DFT results

crystal	symmetry	functional	calculated energy band gap [eV]
W$_{8}$TaKSe$_{6}$S$_{12}$	P6$_{3}$/mmc, No. 194	HSE06 hybrid DFT	2.10
Ir9HgGa8	P4/nmm	r2SCAN meta-GGA	0.00